Computed values

F4Ga2Te [Pc, #7] by r2SCAN+rVV10 → formation energy -2.29 eV/atom
As2CaFe2 [I4/mmm, #139] by DFT-r2SCAN → density 5.39 g/cm³, cohesive energy 4.01 eV/atom, states at Fermi level 0.109 per eV per atom
CaMgZr2N4 [R-3m], (01-18) surface by DFT-r2SCAN → ionization potential 3.81 eV
BiGa2O5 [P21/c, #14] by r2SCAN+rVV10 → density 7.41 g/cm³, energy above competing phases 39 meV/atom, cohesive energy 4.60 eV/atom
GaH2Nb10Sn7V14 [Cmmm, #65] by DFT-PBEsol → density 8.12 g/cm³, energy above competing phases 58 meV/atom, states at Fermi level 1.25 per eV per atom
LiMnNiSn [F-43m, #216] by DFT-r2SCAN → formation energy -0.32 eV/atom
F2Sr [Amm2, #38] by DFT-r2SCAN → bulk modulus 79 GPa [measured: F2Sr (fluorite, Fm-3m): bulk modulus 74.5 GPa (low-temperature limit)]
Sc2RuZn [P4/mmm] by r2SCAN+rVV10 → density 6.16 g/cm³, cohesive energy 4.76 eV/atom, states at Fermi level 0.567 per eV per atom
CaFeO4Sc [P21/m, #11] by r2SCAN+U → calculated least direct gap 2.05 eV
AlB4Mn [P6/mmm, #191] by DFT-r2SCAN → formation energy -0.18 eV/atom
Ga2LaP3 [Pc, #7] by r2SCAN+rVV10 → volume 22.5 Å³/atom
HfSn3 [Cmmm, #65] by DFT-r2SCAN → density 8.60 g/cm³, energy above competing phases 37 meV/atom, cohesive energy 4.20 eV/atom, states at Fermi level 0.30 per eV per atom
MgN2O4Sc2W [P1, #1] by DFT-r2SCAN → formation energy -2.56 eV/atom
Ho2O13Te5 [P-1, #2] by r2SCAN+rVV10 (remark: 4f moments left out) → net moment of a free layer 0 μB per nm²
FeSnW2 [I4/mmm, #139] by DFT-r2SCAN → formation energy 0.29 eV/atom
MgNb2Si [Cmcm, #63] by DFT-r2SCAN → volume 18.1 Å³/atom